compound	symmetry	functional	CBM effective mass [mₑ]
AuNa4IBrCl	#10	WC	0.33
AlCdSbSe	#160	PBEsol+D3(BJ)	0.09
Na2AcScSe4	P2/m	mTASK	0.89
Cd3MgS3Te	P3m1	r²SCAN	0.16
In2CdS2Se2	#5	r²SCAN	0.18
Al3GaP3Sb	#8	r²SCAN	0.19
arsenic sulfoiodide	#12	GLLB-SC	0.26
ScInTe3	Cmc21	r2SCAN+rVV10	0.48
ZnCd4MgS6	#156	TASK	0.25
AuScO3	#65	PBEsol	3.98
Sn2HfSiO8	Cmmm	PBEsol	0.29
ZrLiAsO5	#15	PBEsol	0.64